gas-phase reaction BCl2(OSiMe3) → BCl2 + OSiMe3 by r2SCAN-D4//PBE0-D3(BJ) (remark: not checked against measurements) -> bond dissociation enthalpy at 298 K 594.6 kJ mol⁻¹
Co(CO)(PF3)⁺ + NO + 2e⁻ channel in electron ionization of gas-phase Co(CO)(NO)(PF3) by ωB97M-V//ωB97X-D3(BJ) (remark: not checked against measurements; spin-contaminated) -> thermochemical threshold at 0 K 8.26 eV